Computed values

In-Ga-Zn oxide (amorphous, 2:1:2 metal atomic ratio), In atom (neighbours O at 2.18, 2.28, 2.34, 2.39, 2.40 and 2.46 Å; H at 1.90 Å; nearest metal Ga at 3.04 Å; 1.9 Å from the defect) at interstitial H (charge -1; as H on metal; nearest metals In at 1.9 Å, In at 2.0 Å, Zn at 3.1 Å, Zn at 3.2 Å and In at 3.3 Å)
functional: r2SCAN meta-GGA
remark: not checked against measurements; a learned potential made the glass; the structure isn't a minimum in HSE06; usually not the lowest form at this charge; without the cell's charged background, about 0.2 eV higher per unit of positive charge; with the core hole its sign may differ
initial-state In 1s binding-energy shift (relative to its element's mean in the defect-free film): 0.41 eV
initial-state In 1s binding-energy shift (relative to the same atom without the defect): 0.48 eV